Formula & Symmetry & Case & Theory & Result \\
\hline
Sn$_{5}$Co$_{2}$La$_{4}$ & C2/m, monoclinic & - & r2SCAN & shear modulus 36 GPa; E 91 GPa \\
WBiSbO$_{6}$ & C2, monoclinic & - & r2SCAN & magnetic moment 0.00 Bohr magnetons per atom \\
MgGe$_{2}$O$_{5}$ & Pbam, orthorhombic & - & r2SCAN & crystallographic density D$_{x}$ 5.15 g cm⁻³; formation energy with respect to competing phases 63 meV/atom; cohesive energy 5.05 eV atom⁻¹ \\
Cu2BeSnS4 & I-4 & temperature: 300 & Boltzmann equation in r2SCAN+rVV10 & directionally averaged lattice thermal conductivity κ$_{L}$ at room temperature from the r2SCAN phonon BTE 7.62 W/m·K; minimum principal component of κ$_{ph}$(300 K) from the BTE at the r²SCAN level 7.46 W/m·K; ratio of maximum to minimum directional lattice thermal conductivity at room temperature from the Boltzmann transport equation with the r2SCAN functional 1.03; mean relative phonon linewidth at room temperature (dispersion-corrected r2SCAN) 2.2 % \\